First-principles data

* amorphous form of InGaZnO4, In atom (bonded to 5 O and 1 H; to 6 O without the defect; 2.18 Å from the defect) at an O vacancy holding one H (charge +1; as H on metal; the missing O was bonded to 3 In and 1 Ga; nearest metals In at 2.1 Å, In at 2.2 Å, Ga at 2.3 Å, In at 2.3 Å and Ga at 3.3 Å): r2SCAN meta-GGA (remark: not checked against measurements; a learned potential made the glass; without the cell's charged background, about 0.2 eV higher per unit of positive charge; with the core hole its sign may differ) ΔE_B(In 1s, initial state) with respect to the pristine-film In average 0.14 eV, initial-state contribution to the In 1s binding energy shift, referenced to the same atom with no defect present 0.37 eV
* an isolated pair of neutral P and Ni atoms, lowest electronic state found, spin-unrestricted: scalar-relativistic Hartree-Fock (remark: unlike r2SCAN's) N_α − N_β at R = 0.35 Å 3, N_α − N_β at R = 0.7 Å 3, N_α − N_β at R = 1.4 Å 3, N_α − N_β at R = 1.5 Å 3, N_α − N_β at R = 1.6 Å 3, N_α − N_β at R = 1.8 Å 3
* 2H-WS2 (P63/mmc) with Br on 1% of the S sites (3.7×10²⁰ cm⁻³), bulk layered crystal, periodic array of neutral dopants, at the undoped r2SCAN+rVV10 lattice, no spin-orbit coupling: TASK on r2SCAN+rVV10 geometries (remark: not checked against measurements; its carriers are neither clearly free nor bound; the conduction band edge is ill-defined) energy shift upon doping of the lowest majority-spin level of the split conduction band minimum -0.156 eV, spectral weight (lowest level of the split CB edge, majority spin) 45 %, doping-induced shift of the second-lowest majority-spin CBM sublevel 0.023 eV, spectral weight of the second-lowest level into which the conduction band edge splits (majority spin) 45 %
* gaseous MoMeCl4, name: tetrachloro(methyl)molybdenum: ωB97M-V//ωB97X-D3(BJ) cation relaxation energy (E_rearranged − E_neutral geometry) -1.17 eV, anion relaxation energy (E_relaxed − E_neutral geometry) -0.46 eV
* Rh(111) with an adatom, reaction Rh(acac)* + Hacac(g) → Rh(acac)2* + 0.5 H2(g) at the added Rh atom (originally bonded to 3 Rh), 1.55 nm² cell: RPBE//r2SCAN+rVV10 (remark: not checked against measurements; its electronic state is in doubt; r2SCAN+rVV10's magnetism here may be an artefact) ligand uptake energy (negative = exothermic) 0.53 eV
* Zn at the [1-100](11-23) STGB in hcp Ru (tilt axis [1-100], boundary plane (11-23)), one solute atom per 0.83 nm²: DFT (PBEsol) (remark: only its sign in r2SCAN was checked against measurements) Rice-Wang change in work of separation per solute atom, solute at its most stable site on either fracture surface (negative if embrittling) -1.11 eV
* perovskite SrTiO3:Sn (6 Sn_Ti per 8 f.u.), one quasi-random cell, stress-free, space group P21, pseudocubic axes a ≤ b ≤ c, single domain at 0 K and fixed strain: DFT (PBEsol) (remark: the same calculation in r2SCAN+rVV10 missed its lab check; omits the quantum motion that keeps real SrTiO3 non-polar) smallest principal value of the zero-frequency dielectric tensor 22.0, second-largest eigenvalue of the total (electronic + ionic) dielectric tensor 22.9, largest principal zero-frequency dielectric constant 26.9
* dissociative (e,2e) reaction of gas-phase MoH(CO)3 leading to neutral Mo(CO)3 and the H⁺ ion: CCSD(T)//ωB97X-D3(BJ) (remark: not checked against measurements) thermodynamic threshold (T = 0 K) 15.26 eV
* Cd–Xe pair (neutral atoms, isolated), lowest electronic state found, spin-unrestricted: scalar-relativistic Hartree-Fock (remark: unlike r2SCAN's) N_α − N_β at R = 0.6 Å 4, N_α − N_β at R = 0.8 Å 4
* a free-standing (001) film of 6 cation layers cut from polar orthorhombic (Pca21) ZrO2, polar axis c, with 3 H2O taken up on each face and 1 × (H⁺ taken off on the positive face and H⁺ added on the negative face) per 27 Å² cell: r2SCAN+rVV10 (remark: the same calculation in HSE06 missed its lab check; some molecules are loosely bound and turn easily; sensitive to the arrangement of H; the k-mesh can miss a band edge) ionization energy (IE) from the bulk VBM at the face with positive polarization charge 6.34 eV, ionization energy from the bulk VBM at the negative polar surface 5.44 eV
* gas-phase protolysis Ru(C2H5)Cp(CO)2 + HCl → RuCpCl(CO)2 + C2H6: PW6B95-D3(BJ) on a saddle from the learned potential OrbMol-v2 (remark: not checked against measurements; DFT didn't confirm this saddle) relative electronic energy of the singlet TS for step 2 of 2 (separated reactants taken as zero) 46.2 kJ mol⁻¹
* Ti2AlC (P63/mmc), O interstitial defect (O_i), most stable site, O next to 3 Al and 2 Ti, O taken from O2 gas: r2SCAN+rVV10 on rescaled r2SCAN geometries (remark: not checked against measurements) solution energy without ZPE correction -4.17 eV, solution energy E_sol with r²SCAN ZPE -4.15 eV
* β-Ga2O3 (C2/m), Se on O's site, in its lowest form at each charge: r2SCAN meta-GGA (remark: not checked against measurements) lowest principal elastic dipole moment at charge 0 (positive sign: defect expands the lattice) 14.7 eV, second-largest principal component of the elastic dipole tensor for charge state 0 (positive if the defect expands the lattice) 16.8 eV, elastic dipole tensor, max. principal value (q = 0, > 0 for expansion) 23.1 eV
* charge-compensated La/Ga co-doped polar orthorhombic ZrO2 (Pca2_1) with La on 6.25% and Ga on 6.25% of cation sites and vacancies on 3.12% of O sites, stress-free, one quasi-random Zr28La2Ga2O62 cell, uniform polarization reversal through the tetragonal structure: HSE06 on r2SCAN+rVV10 geometries (remark: not checked against measurements; the polar phase is strongly distorted; the tetragonal structure is distorted; the reversed state isn't stable) barrier to reach the tetragonal phase 2.7 meV per formula unit
* the aqueous cleavage of the Hf-N bond of Hf(OH)3-NHHf(OH)3 (a cluster model of the oxidised surface of a nitride of Hf) by OH⁻, 3 further explicit waters, etchant at 1 mol/L, hydrolysis: r2SCAN-D4/SMD//B3LYP-D4 (remark: this method missed its lab check; the metal has fewer neighbors than in many solids, so may react far more easily than its film; the metal may hold too few waters; ωB97M-V's barriers on metals are below measured ones; forms with a further bridge, which can be much lower, were left out) largest free energy barrier at 25 °C measured from the reactants or any preceding minimum 41.7 kJ mol⁻¹, base-10 logarithm of the per-bond Eyring rate in s⁻¹ at 25 °C and an etchant concentration of 1 mol L⁻¹ 5.5
* amorphous SiO2 with 4.1 F per nm², etch step (*O)2SiF2 + HF(g) + HF(g) → (*O)SiF3 + *OH + HF(g) (HF breaking the Si-O back bond, with a second HF as the proton's relay), at the Si that starts bonded to F at 1.56, F at 1.58, O at 1.60 and O at 1.61 Å, whose 1.61 Å bond breaks, 1.45 nm² cell: RPBE//r2SCAN+rVV10 (remark: r2SCAN+rVV10 missed its lab check on barriers; a lower adsorbed state, with the proton already passed, may exist; one patch of a glass that a learned potential made; one site of one small amorphous model; the surface is metastable, as it has a lower form) activation barrier relative to the adsorbed reactants 0.61 eV, largest forward energy span between any two states of the reaction profile, including desorption 0.73 eV
* gas-phase ion-pair formation e⁻ + SiI(OMe)3 → Si(OMe)3⁺ + I⁻ + e⁻: r2SCAN-D4//ωB97X-D3(BJ) (remark: not checked against measurements) thermodynamic threshold (T = 0 K) 6.70 eV
* amorphous Al2SiO5, one H2O molecule, at one cell's bottleneck, in a ring of 6 Al, 3 Si and 9 O atoms, centred 1.45 Å from the nearest atom of the undisturbed glass, closest contact H to O 1.65 Å: PBE0-D3(BJ) on r2SCAN+rVV10 geometries (remark: not checked against measurements; a learned potential made the glass; bonds of the glass change; for the intact gas, which may also react with the glass; one of the path's saddles is unconfirmed, so the barrier may be too low; a lower path may be missing) E_a for permeation (highest transition state on the easiest route through the glass vs. the free gas) 0.89 eV, diffusion activation energy E_D (maximum along the most favourable pathway through the glass, measured from the most stable site) 2.03 eV
* rutile cell of 8 TiO2 formula units in which 2 Ga and 2 Ta occupy Ti sites, lowest arrangement found, stress-free, space group Cm, the ideal rutile cell's axes a ≤ b: DFT (PBEsol) (remark: not checked against measurements) a 4.631 Å, length of lattice vector b 4.631 Å, c-axis lattice constant 2.979 Å, V_cell/Z 31.95 Å³, largest cell-angle deviation Δθ_max from 90° 0.4 degrees
* c-Si, C interstitial defect next to a H interstitial defect (C_i–H_i), charge +1, Cs symmetry, local vibrational mode: the highest of 7, mainly a stretch of C-H: RPBE at r2SCAN's lattice harmonic vibrational frequency (64-site supercell, single k-point) 2905 1/cm
* gaseous SiMe(vinyl), name: methyl(vinyl)silicon: CCSD(T)//ωB97X-D3(BJ) (remark: not checked against measurements) vertical ionisation energy (VIE) 8.28 eV, first adiabatic ionization energy 7.81 eV, EA_v 0.51 eV, adiabatic electron affinity 0.72 eV, first VDE of the corresponding monoanion 0.81 eV
* SiHCl* dissociation to SiH* + Cl* at the (110) surface of tungsten: RPBE//rev-vdW-DF2 (remark: not checked against measurements) ΔE_r (each adsorbed species calculated separately) -0.56 eV
* bare NiAl(110), Al atom (bonded to O and 2 C, and to Ni of the surface) of intact adsorbed AlMe2(OiPr), coverage 1.08 per nm²: PBEsol ΔSCF on r2SCAN+rVV10 geometries (remark: not checked against measurements) core-level Al 2p3/2 binding-energy shift (relative to Al bonded to O and 2 C in gaseous AlMe2(OiPr), after adding the adsorbate-free surface's work function) -2.13 eV
* slab model of the orthorhombic Pca21 HfO2 (001) surface (free-standing, 6 cation layers), polar axis c, 1×2 cell, with 2 × (OH⁻ added on the positive face and H⁺ added on the negative face), doped with 1 Ti for Hf per 52 Å² cell, dopants in the outermost cation layer at the polarization's negative face: r2SCAN+rVV10 (remark: not checked against measurements; sensitive to the arrangement of H) vacuum-level step change ΔΔE_vac (doped minus undoped, positive minus negative side of the polarisation) -0.02 eV